[DFT (r2SCAN)] tetragonal GdGeSiZn2 (space group P4/mmm, tetragonal) (remark: doubtful: it includes the strain energy of another functional's geometry): energy of formation = -0.4 eV per atom
[DFT (r2SCAN)] orthorhombic Ca3LuNP2 (space group Immm, orthorhombic): density = 4.061 g/cm³, mean distance to the nearest neighbour = 2.523 Å, lattice constant a = 4.522 Å, lattice constant b = 4.532 Å, lattice constant c = 14.81 Å, mean distance from the Lu site to its 2 nearest neighbours = 2.261 Å
[DFT (LDA)] HgSnS (space group P3m1): energy of formation = -0.3 eV per atom
[DFT (LDA)] hexagonal AlAuB4 (space group P6/mmm, hexagonal), P = 3 GPa: density of states within about 0.2 eV of the Fermi level = 0.151 states/eV per atom
[DFT (r2SCAN)] tetragonal Ga2Hg2Sr (space group P4/nmm, tetragonal), biaxially strained by -1% in the (110) plane: volume = 24 Å³ per atom
[DFT (PBEsol)] Fe2NiSn3 (space group Cmmm): density of states within about 0.2 eV of the Fermi level = 0.646 states/eV per atom, spin polarisation near the Fermi level = -8.92 %, shear modulus (Hill average) = 62.94 GPa, Young's modulus (Hill average) = 162.2 GPa, largest spin moment on one atom = 1.540 μB, Poisson's ratio (Hill average) = 0.289
[SevenNet-l3i5 (machine-learned potential)] orthorhombic O4PtSn (space group Cmmm, orthorhombic), biaxially strained by +0.75% in the (100) plane: volume = 12 Å³ per atom
[DFT (PBEsol)] tetragonal Ca3N6W2 (space group I4/mmm, tetragonal): volume = 13 Å³ per atom
[DFT (r2SCAN)] orthorhombic AlCsSe2 (space group Immm, orthorhombic), P = 8 GPa: theoretical band gap = 2.7 eV
[rVV10] monoclinic C4H4N8O2 (space group P2_1/c, monoclinic), uniaxial strain ε = +1.2% along [001]: mean electron mass = 4.94 electron masses
[CAM-B3LYP] triclinic As2CuO6 (space group P-1, triclinic), uniaxial strain ε = -2.4% along [010]: theoretical band gap = 7.2 eV
[DFT (r2SCAN)] tetragonal Co4InPt5 (space group P4/mmm, tetragonal): net moment = 1.0 μB per atom
[DFT (PBEsol)] LiYRhSb (space group F-43m): energy of formation = -0.9 eV per atom
[OFR2] tetragonal CePtSi (space group I4_1md, tetragonal), P = 4.5 GPa: density of states within about 0.2 eV of the Fermi level = 1.511 states/eV per atom
[MACE-MPA-0 (machine-learned potential)] orthorhombic B4CoCr4Ni (space group Pmmm, orthorhombic), biaxially strained by -1% in the (100) plane: volume = 9 Å³ per atom
[DFT (PBEsol)] orthorhombic CoFe5 (space group Amm2, orthorhombic), uniaxial strain ε = +0.8% along [100] (remark: doubtful): longest distance from Co to its first shell of neighbours = 2.452 Å, mean transverse strain = -0.118 %
[GFN1-xTB (tight binding)] NbW3S2Se6 (space group P-6m2): volume = 18 Å³ per atom
[WC] triclinic AuNi8PdSn2 (space group P-1, triclinic), P = 2.5 GPa: density of states within about 0.4 eV of the Fermi level = 1.316 states/eV per atom
[DFT (PBEsol)] tetragonal BiPTl2 (space group I-42d, tetragonal): volume = 33 Å³ per atom
[DFT (PBEsol)] TiIr (space group P4/mmm), -0.8% uniaxial strain along [110]: density of states within about 0.2 eV of the Fermi level = 0.977 states/eV per atom, mean Fermi velocity = 4.327 10⁵ m/s, energy relative to the unstrained cell = 0.636 meV/atom, uniaxial stress, positive in tension = -1.614 GPa
[SCAN] Sn5Ge3O8 (space group P4mm), P4mm order with 17% unlike pairs (remark: doubtful: it includes the strain energy of another functional's geometry): energy of formation = -1.3 eV per atom
[PET-OMAD-S+D3(BJ) (machine-learned potential)] triclinic Cd2PbSe4Zn (space group P1, triclinic): energy of formation = -0.4 eV per atom
[DFT (r2SCAN)] IrNi11 (space group P-62m): density of states within about 0.4 eV of the Fermi level = 1.347 states/eV per atom, spin polarisation near the Fermi level = -72.38 %, largest spin moment on one atom = 0.814 μB
[LAK] orthorhombic CNa (space group Immm, orthorhombic) (remark: doubtful: it includes the strain energy of another functional's geometry): energy relative to the I41/acd structure = 0.450 meV/atom
[DFT (PBEsol)] monoclinic LaO2 (space group C2/m, monoclinic): theoretical smallest direct gap = 3.587 eV
[DFT (r2SCAN)] monoclinic Ga2La3Li2 (space group C2/m, monoclinic): volume = 26 Å³ per atom
[hybrid DFT (HSE06)] rhombohedral BCdCl2O3RbZn (space group R3, rhombohedral), P = 0.5 GPa: theoretical band gap = 4.8 eV
[hybrid DFT (HSE06)] Ba2SnTiO6 (space group Fm-3m): theoretical smallest direct gap = 4.619 eV
[rMS-RPBEl] Nb2CoZn (space group P4/mmm): theoretical band gap = 0.0 eV
[DFT (PBEsol)] tetragonal Au8Ni (space group I4/mmm, tetragonal): lattice constant a = 8.575 Å, lattice constant c = 3.988 Å, density = 18.51 g/cm³, mean distance to the nearest neighbour = 2.796 Å
[MS0] monoclinic O2Si (space group P2_1, monoclinic): theoretical band gap = 6.2 eV [observed: O2Si (quartz, P3121): band gap 9.0 eV (approximate)]
[PET-OMAD-S (machine-learned potential)] rhombohedral Pb5Pt2 (space group R-3m, rhombohedral), in the Pt2Sn5 lattice: bulk modulus = 122 GPa